Simulation summary

Sn3PtSe8 (No. 12), 2D form, 2 layers; rev-vdW-DF2; cleaving energy: 0.3 J/m^2
ZrOS (001) (No. 198), 11.4 Å film; RPBE; E_vac − E_VBM: 4.7 eV
Ti2IrPtSi4 (No. 6); DFT (PBE); density of states N(E) averaged over approximately EF ± 0.4 eV: 0.480 states/eV per atom
InGaO3 (R3c), Cd substituting for In, 25% Cd; revPBE+D3(BJ); net magnetic moment of the simulation cell (spin only): 1 μB; largest on-site spin moment: 0.139 μB
m-ZrO2, neutral vacant zirconium site (Va_Zr), 24-atom cell; DFT-LDA; net magnetic moment of the simulation cell (spin only): 4 μB; largest on-site spin moment: 0.459 μB
SnO2, P substituting for O in a sheet, 12.5% P; DFT (PBEsol); net magnetic moment of the simulation cell (spin only): 1 μB; largest on-site spin moment: 0.294 μB
zinc blende AlAs; HSE06+D3(BJ); calculated smallest direct gap: 2.633 eV; vs experiment: smallest direct gap = 2.95 eV (zincblende, 300 K)
CuP2 (001) (No. 14), 3.5 Å film; DFT (PBE); E_surf: 0.8 J/m^2